Ba2Ho(BO3)2Cl (P21/m), at 300 K; r2SCAN meta-GGA; 50% thermal conductivity accumulation frequency at 100 nm grain size: 49 1/cm; 90% thermal conductivity accumulation frequency at 100 nm grain size: 238 1/cm
magnesium titanium nitride (Mg$_4$TiN$_4$) (P-1, No. 2), at 300 kelvin; r2SCAN meta-GGA; 50% thermal conductivity accumulation frequency at 100 nm grain size: 135 1/cm; 90% thermal conductivity accumulation frequency at 100 nm grain size: 295 1/cm
VNaRb$_2$OF$_5$ (I4mm, No. 107), at 300 kelvin; r2SCAN+U; 50% thermal conductivity accumulation frequency at 100 nm grain size: 52 1/cm; 90% thermal conductivity accumulation frequency at 100 nm grain size: 146 1/cm
CrCaP$_2$O$_7$ (P-1, No. 2), at 600 kelvin; r2SCAN+U; 50% thermal conductivity accumulation frequency at 100 nm grain size: 83 1/cm; 90% thermal conductivity accumulation frequency at 100 nm grain size: 296 1/cm
ordered Hf$_{0.5}$Ti$_{0.5}$SiO$_4$ (I-4m2, No. 119), at 300 kelvin; r2SCAN meta-GGA; 50% thermal conductivity accumulation frequency at 100 nm grain size: 116 1/cm; 90% thermal conductivity accumulation frequency at 100 nm grain size: 329 1/cm
magnesium manganese oxide (Mg$_8$Mn$_3$O$_{11}$) (R-3m, No. 166), at 600 kelvin; r2SCAN+U; 50% thermal conductivity accumulation frequency at 100 nm grain size: 223 1/cm; 90% thermal conductivity accumulation frequency at 100 nm grain size: 395 1/cm
DyOF (R-3m), at 300 K; r2SCAN meta-GGA; 50% thermal conductivity accumulation frequency at 100 nm grain size: 95 1/cm; 90% thermal conductivity accumulation frequency at 100 nm grain size: 237 1/cm
Mn$_3$PS$_8$ (R-3m, No. 166), at 600 kelvin; r2SCAN+rVV10; 50% thermal conductivity accumulation frequency at 100 nm grain size: 107 1/cm; 90% thermal conductivity accumulation frequency at 100 nm grain size: 207 1/cm
Ba$_2$Sn intermetallic (Pnma, No. 62), at 300 kelvin; r2SCAN meta-GGA; 50% thermal conductivity accumulation frequency at 100 nm grain size: 31 1/cm; 90% thermal conductivity accumulation frequency at 100 nm grain size: 81 1/cm
calcium cerium nitride (Ca$_4$CeN$_4$) (C2/m, No. 12), at 300 kelvin; r2SCAN meta-GGA; 50% thermal conductivity accumulation frequency at 100 nm grain size: 89 1/cm; 90% thermal conductivity accumulation frequency at 100 nm grain size: 242 1/cm
barium hafnium oxide (Ba$_2$Hf$_3$O$_8$) (C2/m, No. 12), at 300 kelvin; r2SCAN meta-GGA; 50% thermal conductivity accumulation frequency at 100 nm grain size: 57 1/cm; 90% thermal conductivity accumulation frequency at 100 nm grain size: 190 1/cm
defect stannite zinc selenogallate (I-42m, No. 121), at 300 kelvin; r2SCAN meta-GGA; 50% thermal conductivity accumulation frequency at 100 nm grain size: 55 1/cm; 90% thermal conductivity accumulation frequency at 100 nm grain size: 104 1/cm